DFT results

We ran r2SCAN meta-GGA on CuTa2S4 in Pmc21 and found that its net magnetic moment is 0.0 μB per atom.
We ran r2SCAN meta-GGA on a (201)-oriented surface of V₆IrSi in Pm3̄ and found that its surface energy is 3.0 J/m².
We ran HSE06 hybrid DFT on Ca4ZnO5 in R-3m and found that its theoretical band gap is 5.0 eV.
We ran r2SCAN meta-GGA on IrB in P6̄m2 and found that its density is 15.67 g/cm³, its energy above competing phases is 44 meV/atom, its cohesive energy is 6.84 eV/atom and its states at Fermi level is 0.41 per eV per atom.
We ran HSE06 hybrid DFT on CuScSnS₃ in Pnma and found that its theoretical band gap is 1.6 eV.
When RbCuO in I4/mmm is calculated with r2SCAN meta-GGA, the bulk modulus is 31 GPa.
When the (100) surface of CdIn2S4 in Fd-3m is calculated with r²SCAN+rVV10 (remark: about 0.3 eV more on a face of like energy), the semilocal electron affinity is 4.61 eV and the semilocal ionisation energy is 6.43 eV.
We ran r2SCAN meta-GGA on Rh₅InAl₄ in P4/mmm and found that its volume is 14 Å³ per atom.
When Ba₂Sn in Pnma is calculated with r2SCAN meta-GGA, the net magnetic moment is 0.0 μB per atom.
We ran r²SCAN+rVV10 on a (121)-oriented surface of chrysoberyl (BeAl₂O₄) and found that its ionization potential is 7.2 eV.
We ran r2SCAN meta-GGA on CaBi₂Te₄ in R3̄m and found that its volume is 36 Å³ per atom.
We ran r2SCAN meta-GGA on a (221)-oriented surface of Hf₈C₃N₂ in C2/m and found that its adsorption energy of whole H2 in r2SCAN is -0.22 eV.
When Sr₂Ir₃O₈ in R3̄m is calculated with r2SCAN meta-GGA, the largest atomic moment is 0.32 μB, the magnetisation is 0.06 T, the size of the spin polarisation at Fermi level is 81 % and the lead of parallel spins over the best other order is -4 meV per magnetic atom.
We ran DD-r²SCANH with spin-orbit coupling on Ag2ZnSiO4 in Pc and found that its excess of the least direct gap over the band gap by DD-r2SCANH is 0.12 eV.
We ran r2SCAN meta-GGA on Sr2Ag6In in Cmcm and found that its volume is 23 Å³ per atom.
When AgCdInSe3 in C2221 is calculated with DD-RSH-CAM with spin-orbit coupling, the theoretical excess of the least direct gap over the band gap by DD-RSH-CAM is 0.00 eV.
We ran r²SCAN, against HSE06's band edges on a substitutional Sb impurity at the Si site (Sb_Si) in quartz (SiO₂) in P3₂21 and found that its defect's donor level, below the conduction-band bottom is 4.32 eV, its defect's acceptor level, above the valence-band top is 4.24 eV and its defect's deepest level, from the nearer band edge is 3.54 eV.
We ran r²SCAN+rVV10 on a (011̄2)-oriented surface of PbMgF₆ in R3̄ and found that its ionization potential is 10.5 eV.
When Ni₅Ir₆ in P1̄ is calculated with r2SCAN meta-GGA (remark: 68% if the elements aren't told apart), the share of the equilibrium shape on its main form of face is 18 %.
We ran r2SCAN meta-GGA on a (103)-oriented surface of Y₃InO₆ in P1 and found that its surface energy is 1.3 J/m².
When V₁₂O₂₉ in C2/m is calculated with r2SCAN meta-GGA, the shear modulus is 43 GPa and the Young's modulus is 110 GPa.
When an Ag interstitial defect (Agᵢ) in beta-Ga₂O₃ is calculated with a hydrogen-like model (on r²SCAN's band mass) (remark: a hydrogen-like estimate), the defect's donor level, below the conduction-band bottom is 0.03 eV.
We ran r²SCANh on Mg₂TiO₄ in P4₁22 and found that its theoretical band gap is 4.9 eV.
We ran HSE06+D3 on HgAu₂GeTe₂Se₂ in C2 and found that its volume is 26 Å³ per atom.
When orthorhombic CaZrO3 in Pnma is calculated with a search for hops corrected in HSE06 (with a learned potential, which alone relaxed some or all structures) (remark: here with no correction for the supercell's size), the migration barrier for O by vacancies in all three directions, by HSE06 is 0.60 eV.
We ran r2SCAN meta-GGA on Mg₂SnGeN₄ in Pmn2₁ and found that its volume is 13 Å³ per atom.
We ran vdW-DF3-opt2 on FeMo₇S₁₆ in P6̄m2 and found that its density is 4.87 g/cm³, its energy above competing phases is 83 meV/atom and its states at Fermi level is 0.12 per eV per atom.
We ran r2SCAN meta-GGA on Y₂TiO₅ in Cmc2₁ and found that its formation energy is -3.6 eV per atom.
We ran r²SCAN+rVV10 on TbNbO₄ in C2/c and found that its formation energy is -3.5 eV per atom.
We ran r2SCAN meta-GGA on a (110)-oriented surface of MnFeAl₄ in P4/mmm (remark: on (110), next to Mn) and found that its barrier to splitting adsorbed H2 in r2SCAN is 0.01 eV and its energy of H2's fragments side by side in r2SCAN is -0.43 eV.
When NdMg2Ag in Fm-3m is calculated with RPBE, the adsorption energy of H by RPBE is -0.677 eV.
We ran r²SCAN+rVV10 on Cu₁₆Cd₇CrSn₈Te₁₆S₁₆ in Fmm2 (remark: the magnetic order is undecided) and found that its net magnetic moment is 0.1 μB per atom.